Simulation summary

Within vdW-DF2, Pt(MeCp)Me3 adsorbed on bare Ru(0001) (coverage 0.99 per nm², intact) (remark: partly dissociated, with a bond stretched by over 18%; at best metastable, as a reacted form is lower in r2SCAN+rVV10) is found to have a shortest Pt-Ru bond length between adsorbate and surface of 2.72 Å.